Sr₂Pt₃AuIn₄ (P4̄m2, No. 115), 197Au Mössbauer parameters
functional: DFT-r2SCAN
QS(Au): 2.05 mm/s
electric field gradient Vzz at Au: 19.3 ×10²¹ V/m²
gold electric field gradient (EFG) asymmetry parameter: 0.00

Mg₄IrPt₂ (R3̄m, No. 166), 193Ir Mössbauer parameters
functional: DFT-r2SCAN
QS(Ir): -0.40 mm/s
electric field gradient Vzz at Ir: -2.59 ×10²¹ V/m²
iridium electric field gradient (EFG) asymmetry parameter: 0.00

CaMnOSe (Cmc2₁, No. 36)
functional: r2SCAN + spin-orbit coupling
orbital moment of Mn for c-axis magnetisation: 0.009 μ_B
Mn orbital moment for magnetization along the b axis: 0.006 μ_B

Cs₂NaCrH₆ (P3̄m1, No. 164)
functional: r2SCAN + spin-orbit coupling
magneto-crystalline anisotropy energy density K_MCA: 0.0030 MJ/m³
magnetocrystalline anisotropy energy: 0.0036 meV per magnetic atom

Cu₂MgSiSe₄ (Pmn2₁, No. 31)
functional: GW (G0W0@r2SCAN)
calculated bandgap energy: 2.25 eV

amorphous As17Se53Te30
functional: r2SCAN+rVV10
E_form: 0.042 eV atom⁻¹

Ba₆AuN₂ (C2/m, No. 12)
functional: r2SCAN+rVV10
density of states at the Fermi level: 0.42 per eV per atom
bare Sommerfeld coefficient: 8.91 mJ/(mol K²)

Sc₃CuAu₂ (P4/mmm, No. 123)
functional: DFT-r2SCAN
magnitude of the Au quadrupole coupling constant: 62.5 MHz
highest ν_NQR(Au): 31.3 MHz

Sc2MgCo2 (Immm)
functional: DFT-r2SCAN
Néel temperature TN: 116 K
mean-field ordering temperature: 422 K
θCW: 116 K
total magnon bandwidth W_mag: 441 meV
maximum spin-wave velocity: 69 km s⁻¹

CaIrAuGa₂ (P4/nmm, No. 129), 197Au Mössbauer parameters
functional: DFT-r2SCAN
QS(Au): 1.36 mm/s
electric field gradient Vzz at Au: 12.8 ×10²¹ V/m²
gold electric field gradient (EFG) asymmetry parameter: 0.00

LaAuSnS (R3̄m, No. 166), 197Au Mössbauer parameters
functional: r2SCAN+rVV10
QS(Au): 0.61 mm/s
electric field gradient Vzz at Au: 5.74 ×10²¹ V/m²
gold electric field gradient (EFG) asymmetry parameter: 0.00

diopside-type CaMgGe₂O₆, Al_Ge defect, in the growth that favours it most
functional: r2SCAN with HSE06 band edges
energy of formation for net charge 0 with the electron chemical potential at the VBM: 2.26 eV
energy of formation for net charge -1 with the electron chemical potential at the VBM: 3.66 eV

ThCr2Si2-type KNi₂Se₂
functional: DFT-r2SCAN
Curie temperature (Tc): 334 K
spin stiffness D: 237 meV Å²
exchange stiffness A: 2.2 pJ/m

BaAu2ZnIn (I-4m2), 197Au Mössbauer spectrum
functional: DFT-r2SCAN
QS(Au): 1.56 mm/s
electric field gradient Vzz at Au: 13.6 ×10²¹ V/m²
gold electric field gradient (EFG) asymmetry parameter: 0.72

Ca₂IrPdAl₄ (Amm2, No. 38)
functional: DFT-r2SCAN
electric field gradient Vzz at Ir: 19.8 ×10²¹ V/m²
iridium electric field gradient (EFG) asymmetry parameter: 0.10
magnitude of the Ir quadrupole coupling constant: 391 MHz
highest ν_NQR(Ir): 196 MHz

RbNaBiF6 (P-31c)
functional: DFT-r2SCAN
magnetization M: 0.00 μB per atom

K₃Cu₂MnCl₉ (P3̄m1, No. 164)
functional: DFT-r2SCAN
Curie temperature (Tc): 353 K
mean-field ordering temperature: 452 K
θCW: 452 K
spin stiffness D: 774 meV Å²
exchange stiffness A: 2.7 pJ/m

GaN/a-Al₀.₉Ga₀.₁O₁.₅ interface
functional: DFT-r2SCAN
remark: a learned potential made the glass
insulator mass density ρ: 3.172 g/cm^3
ion-clamped dielectric constant of the insulator: 2.747

Rb₃MnF₇ (P4/mbm, No. 127)
functional: r2SCAN + spin-orbit coupling
orbital moment of Mn for c-axis magnetisation: -0.015 μ_B

CaPd₃Au (Imma, No. 74)
functional: DFT-r2SCAN
magnitude of the Au quadrupole coupling constant: 366 MHz
highest ν_NQR(Au): 185 MHz

FrNpBr₆ (R3̄m, No. 166)
functional: r2SCAN+rVV10
calculated minimum direct energy gap: 0.94 eV

Ag₃MoI₂Br₆ (C2/m, No. 12)
functional: DFT-r2SCAN
spin stiffness D: 765 meV Å²
exchange stiffness A: 1.1 pJ/m

KY3F10 (Fm-3m), O on F's site, site 32f at 0.39 0.39 0.39
functional: r2SCAN with HSE06 band edges
(2+/3+) triple donor level above the valence band: 0.42 eV

Y5Ni2Pt (I4/mcm)
functional: DFT-r2SCAN
electric field gradient Vzz at Pt: -13.8 ×10²¹ V/m²
platinum electric field gradient (EFG) asymmetry parameter: 0.00

NiP₂O₇ (P2₁, No. 4)
functional: r2SCAN+U
square root of the a-axis mean-square displacement of Ni at 298 K: 0.056 angstrom
b-axis RMS displacement of Ni at 298 K: 0.059 angstrom
u_rms,∥c(Ni, 298 K): 0.059 angstrom
square root of the a-axis mean-square displacement of P at 298 K: 0.061 angstrom
b-axis RMS displacement of P at 298 K: 0.066 angstrom
u_rms,∥c(P, 298 K): 0.065 angstrom

HgCd₂ (I4/mmm, No. 139)
functional: DFT-r2SCAN
electric field gradient Vzz at Hg: -24.7 ×10²¹ V/m²
mercury electric field gradient (EFG) asymmetry parameter: 0.00
magnitude of the Hg quadrupole coupling constant: 231 MHz
highest ν_NQR(Hg): 115 MHz

FeRh₆Pt (P6̄m2, No. 187)
functional: r2SCAN + spin-orbit coupling
magneto-crystalline anisotropy energy density K_MCA: 0.59 MJ/m³
magnetocrystalline anisotropy energy: 0.41 meV per magnetic atom

Mg₃WN₄ (Pmn2₁, No. 31), W_N defect, site 2a at 0 0.83 0.14
functional: r2SCAN with HSE06 band edges
remark: further charges may be stable
(3-/2-) triple acceptor level below the conduction band: 0.02 eV

TiNi₉Ga₂ (P4/mmm, No. 123)
functional: r2SCAN + spin-orbit coupling
orbital moment of Ti for c-axis magnetisation: -0.002 μ_B
μ_orb of Ti (spins ∥ a): -0.002 μ_B

CrCo₂Ir (Cmcm, No. 63)
functional: DFT-r2SCAN
electric field gradient Vzz at Ir: 8.86 ×10²¹ V/m²
iridium electric field gradient (EFG) asymmetry parameter: 0.06
magnitude of the Ir quadrupole coupling constant: 175 MHz
highest ν_NQR(Ir): 87.4 MHz

Mo₄Rh₃Ir₂ (C2/m, No. 12), 193Ir Mössbauer parameters
functional: DFT-r2SCAN
QS(Ir): 0.45 mm/s
electric field gradient Vzz at Ir: 2.72 ×10²¹ V/m²
iridium electric field gradient (EFG) asymmetry parameter: 0.71

LiTlNpS₃ (Cmcm, No. 63)
functional: DFT-r2SCAN
calculated bandgap energy: 0.75 eV